formula, system, functional, remark, "Sn 3d5/2 binding energy (referenced to the vacuum level of the adsorbate-free surface, calibrated to one measured line) [eV]"
clean (-111) face of HfO2 in the monoclinic phase, "Sn atom (bonded to 4 N, and to 2 O of the surface) of intact adsorbed Sn(NMe2)4, coverage 0.76 per nm²", PBEsol ΔSCF on r²SCAN+rVV10 geometries, "its lab check passed, but had no case like this; its calibration, in a metal, may not carry over", 490.89